Calculated properties

Q: What does PET-OMAD-S (machine-learned potential) give for MoHfCN in P31m, no. 157 (remark: without LO-TO splitting)?
A: The highest optical phonon frequency at Γ is 793 cm^-1.

Task: estimate the GW (G0W0@PBEsol) result for ordered Cs0.2K0.8H in C2/m, no. 12 ((001) in-plane biaxial strain of -1%).
Answer: theoretical E_gap 4.98 eV

Task: estimate the PBEsol+D3 result for Sn3Ba2O8 in C2/m, no. 12.
Answer: conduction-band effective mass 0.36 mₑ

Q: What does DFT-PBEsol give for RuTi6Te2 in P-62m, no. 189?
A: The theoretical E_gap is 0.00 eV.

Task: estimate the r2SCAN+rVV10 result for TlGaSSe in C2/m (-3% uniaxial strain along [100]) (remark: without LO-TO splitting).
Answer: highest optical phonon frequency at Γ 326 cm^-1

Q: What does HISS give for beta-tin Ge?
A: The theoretical E_gap is 0.00 eV.

Task: estimate the r2SCAN+D3(BJ)-ATM result for moganite (SiO2) in C2/c, no. 15 ((010) in-plane biaxial strain of +1%).
Answer: lowest zone-center optical phonon frequency (negative if imaginary) 64.63 cm^-1, average high-frequency dielectric constant 2.387 and mean long-wavelength refractive index 1.545
In the lab, unstrained SiO2 (phase not stated) shows an electronic permittivity of 2.37. In the lab, unstrained SiO2 (quartz, P3121) shows a refractive index of 1.5442 (at 589 nm, 293 K).

Q: What does DFT-HSE06 give for AgAuSr in P-6m2, no. 187 (remark: doubtful: it includes the strain energy of another functional's geometry)?
A: The enthalpy of formation is -0.49 eV/atom.

Task: estimate the PET-OMat-S (machine-learned potential) result for ordered AlP0.6As0.4 in R3m, no. 160.
Answer: incompressibility 76 GPa

Task: estimate the DFT (LDA) result for In3NP2 in P6_3mc, no. 186 (remark: doubtful: it includes the strain energy of another functional's geometry).
Answer: enthalpy of formation -0.05 eV/atom

Q: What does HSE06+BSE give for Nb2Ba2O7 in C2/m, no. 12?
A: The E_b (lowest direct exciton) is 1.672 eV, the spectral position of the lowest-energy bright exciton is 4.379 eV and the index of refraction at 589 nm (excitons included) is 1.895.

Task: estimate the PBE0@PBE result for perovskite ZnKF3.
Answer: theoretical E_gap 7.20 eV

Task: estimate the DFT-r2SCAN result for Al7AsSb6 in R3m (remark: without LO-TO splitting).
Answer: highest optical phonon frequency at Γ 359 cm^-1

Q: What does rVV10 give for NbCoMo4 in Cmm2?
A: The average DOS within approximately ±0.2 eV of the Fermi level is 0.780 states/eV per atom.

Q: What does DFT-r2SCAN give for W2BiAgO8 in P-1, no. 2?
A: The hole effective mass (harmonic mean over directions) is 1.827 mₑ, the polycrystalline shear modulus in the Voigt-Reuss-Hill approximation is 40.90 GPa, the Hill-averaged Young's modulus is 106.7 GPa, the Poisson's ratio (Hill) is 0.304 and the longitudinal acoustic velocity (polycrystalline average) is 4.190 km/s.

Q: What does SCAN give for SnNiAg in P4/nmm, no. 129 (remark: doubtful: it includes the strain energy of another functional's geometry)?
A: The enthalpy of formation is 0.01 eV/atom.

Task: estimate the DFT-r2SCAN result for V3Mo2 in R-3m (-2.25% uniaxial strain along [0001], other dimensions held).
Answer: average DOS within approximately ±0.2 eV of the Fermi level 0.879 states/eV per atom, strain energy 6.667 meV per atom and uniaxial stress (tension positive) -6.516 GPa

Task: estimate the GW (G0W0@r2SCAN) result for MgTe in Fm-3m (at 1 GPa).
Answer: theoretical E_gap 1.53 eV
Measurements on MgTe (zincblende, F-43m) at ambient pressure find a band gap of 3.4 eV (direct, low temperature).

Q: What does DFT-PBEsol give for ZrAg2KCsS4 in P2, no. 3 (+2.4% (010) biaxial strain, out-of-plane dimension fixed)?
A: The strain energy is 5.712 meV per atom and the ⟨σ_∥⟩ (tension positive) is 1.326 GPa.

Q: What does DFT-HSE06 give for InKCl2 in R-3m, no. 166?
A: The mean atomic volume is 42.1 Å^3/atom.

Task: estimate the MACE-MPA-0 (machine-learned potential) result for Ga3AlGeSb2Te in Cm, no. 8.
Answer: polycrystalline shear modulus in the Voigt-Reuss-Hill approximation 23.64 GPa, Hill-averaged Young's modulus 60.98 GPa, maximum zone-centre vibrational frequency of the computational cell 304.0 cm^-1, mixing energy relative to Ga4GeSb2Te and Al4GeSb2Te in the I-42m structure -3.125 meV per atom, Poisson's ratio (Hill) 0.290 and longitudinal acoustic velocity (polycrystalline average) 4.024 km/s

Q: What does CHGNet 0.3.0 (machine-learned potential) give for MgIn2SnAs4 in I-42m?
A: The lowest zone-center optical phonon frequency (negative if imaginary) is 26.07 cm^-1.

Q: What does DFT-r2SCAN give for Sr3N2 in C2/m, no. 12?
A: The enthalpy of formation is -0.63 eV/atom.
Measurements on Sr3N2 (phase not stated) find a formation enthalpy of -93.4 kcal/mol (298 K).

Q: What does DFT-r2SCAN give for Ti3Ir2Ga3 in P-62m (on the lattice of Ti3Co2Ga3)?
A: The lowest zone-center optical phonon frequency (negative if imaginary) is 120.7 cm^-1.